Computed values

1. 3C-SiC [F-43m], B on Si's site next to C on Si's site, 3C polytype, charge 0, spin 1/2, about Cs symmetry, nucleus: C with 1 C at 1.68 Å and 3 Si at 1.92 to 1.93 Å, 2.55 Å from the atom with the most spin: r2SCAN on HSE06 geometries (remark: in a test radical the isotropic part was over 25% off the all-electron value) carbon-13 contact hyperfine coupling 49.3 MHz, ¹³C anisotropic hyperfine parameter b (A∥ = a + 2b) 5.68 MHz
2. C [Fd-3m], Al on C's site next to interstitial C, charge -2, spin 1/2, about Cs symmetry, nucleus: C with 4 C at 1.39 to 1.55 Å, 1.39 Å from the atom with the most spin: hybrid DFT (HSE06) carbon-13 contact hyperfine coupling -23.3 MHz, ¹³C anisotropic hyperfine parameter b (A∥ = a + 2b) -1.67 MHz, Voronoi spin population of the atom 0.004 electrons, integrated s spin density inside the atomic PAW sphere -0.004 electrons, p-orbital spin population in the atom's PAW sphere -0.015 electrons